{"formula": "Mg2PdAuAl", "sg": "C2/c", "xc": "LAK", "density of states N(E) averaged over approximately EF ± 0.4 eV [states/eV per atom]": 0.326}
{"formula": "Ni3Sb", "sg": "P63/mmc", "xc": "DFT (PBEsol)", "density of states N(E) averaged over approximately EF ± 0.4 eV [states/eV per atom]": 0.803, "highest Γ-point phonon frequency of the simulation cell [1/cm]": 265.9}
{"formula": "Ta3AlB8", "sg": "P6/mmm", "xc": "DFT (r2SCAN)", "density of states N(E) averaged over approximately EF ± 0.4 eV [states/eV per atom]": 0.224, "arithmetic mean of the Voigt and Reuss shear moduli [GPa]": 164.3, "isotropic Young's modulus in the Voigt–Reuss–Hill (VRH) scheme [GPa]": 408.5, "elastic stiffness c11 [GPa]": 593.7, "elastic stiffness c12 [GPa]": 66.69, "elastic stiffness c13 [GPa]": 173.8}
{"formula": "Ti3NbV2Bi2", "sg": "I4mm", "xc": "DFT (r2SCAN)", "density of states N(E) averaged over approximately EF ± 0.4 eV [states/eV per atom]": 0.818, "highest Γ-point phonon frequency of the simulation cell [1/cm]": 258.4, "E_mix (ref. Ti2VBi and Nb2VBi, both P4/mmm) [meV per atom]": -5.883}
{"formula": "TiPd4", "sg": "I4/m", "xc": "DFT (LDA)", "density of states N(E) averaged over approximately EF ± 0.4 eV [states/eV per atom]": 0.904}
{"formula": "CoNi3", "sg": "C2/m", "xc": "DFT (PBEsol)", "density of states N(E) averaged over approximately EF ± 0.4 eV [states/eV per atom]": 1.296, "degree of spin polarisation around EF [%]": -63.85, "max. atomic spin moment ms [μB]": 1.695, "experiment": "CoNi3 (Fm-3m): ordered moment 1.9 μB (for Co, neutron diffraction)"}
{"formula": "Y3HfAl8", "sg": "P3m1", "xc": "DFT (PBEsol)", "density of states N(E) averaged over approximately EF ± 0.4 eV [states/eV per atom]": 0.512, "arithmetic mean of the Voigt and Reuss shear moduli [GPa]": 71.46, "isotropic Young's modulus in the Voigt–Reuss–Hill (VRH) scheme [GPa]": 170.2, "elastic stiffness c11 [GPa]": 195.3, "elastic stiffness c12 [GPa]": 44.05, "elastic stiffness c13 [GPa]": 46.29}
{"formula": "Ge4S2Se5Te", "sg": "P3m1", "xc": "hybrid DFT (HSE06)", "density of states N(E) averaged over approximately EF ± 0.4 eV [states/eV per atom]": 0.203}
{"formula": "ordered NiSn1.25Ge0.75", "sg": "P-43m", "case": "+0.8% uniaxial strain along [001]", "xc": "DFT (PBEsol)", "remark": "doubtful", "density of states N(E) averaged over approximately EF ± 0.4 eV [states/eV per atom]": 0.380}
{"formula": "CaNi4O8", "sg": "R-3m", "case": "-1.5% uniaxial strain along [0001], other dimensions held", "xc": "DFT (LDA)", "density of states N(E) averaged over approximately EF ± 0.4 eV [states/eV per atom]": 0.551, "degree of spin polarisation around EF [%]": 26.08, "max. atomic spin moment ms [μB]": 1.228}
{"formula": "MnReRh4Al6", "sg": "I4/mmm", "xc": "DFT (PBEsol)", "density of states N(E) averaged over approximately EF ± 0.4 eV [states/eV per atom]": 0.387, "degree of spin polarisation around EF [%]": -32.16, "arithmetic mean of the Voigt and Reuss shear moduli [GPa]": 106.3, "isotropic Young's modulus in the Voigt–Reuss–Hill (VRH) scheme [GPa]": 270.9, "highest Γ-point phonon frequency of the simulation cell [1/cm]": 404.4, "max. atomic spin moment ms [μB]": 2.646}
{"formula": "MgInGa4Se8", "sg": "F-43m", "xc": "DFT (PBEsol)", "density of states N(E) averaged over approximately EF ± 0.4 eV [states/eV per atom]": 0.194, "arithmetic mean of the Voigt and Reuss shear moduli [GPa]": 12.83, "isotropic Young's modulus in the Voigt–Reuss–Hill (VRH) scheme [GPa]": 35.98, "elastic stiffness c11 [GPa]": 65.18, "elastic stiffness c12 [GPa]": 58.92, "elastic stiffness c44 [GPa]": 29.44}
{"formula": "SnW4S3Se7", "sg": "P3m1", "case": "on the lattice of SnPt4S3Se7", "xc": "r2SCAN+rVV10", "density of states N(E) averaged over approximately EF ± 0.4 eV [states/eV per atom]": 0.539}
{"formula": "Mg5NbO6", "sg": "C2/m", "xc": "DFT (PBEsol)", "remark": "doubtful: a missing or small moment may come from starting with too little spin, or none", "density of states N(E) averaged over approximately EF ± 0.4 eV [states/eV per atom]": 0.569}
{"formula": "PbGeTe3", "sg": "P-31m", "xc": "vdW-DF3-opt2", "density of states N(E) averaged over approximately EF ± 0.4 eV [states/eV per atom]": 0.518}
{"formula": "Y6AlGaSe4", "sg": "C2/m", "case": "+1.5% biaxial strain in the (001) plane, other dimensions held", "xc": "DFT (LDA)", "density of states N(E) averaged over approximately EF ± 0.4 eV [states/eV per atom]": 0.308}